Computed values

According to r2SCAN+rVV10, a freestanding (011)-oriented Hf₀.₅Zr₀.₅O₂ thin film 8 cation layers thick, cut from the ferroelectric orthorhombic Pca2_1 phase (3 OH⁻ attached to the positive polar surface and 3 H⁺ to the negative one per 75 Å², 1×2 in-plane supercell, polar c axis, Hf planes alternating with Zr planes) (remark: not checked against measurements; it may have no barrier to the lower form; only metastable) has a mean cation Bader charge QB in cation layer 7 from the positively polarised surface of 2.67 e and a mean cation Bader charge QB in cation layer 8 from the positively polarised surface of 2.60 e.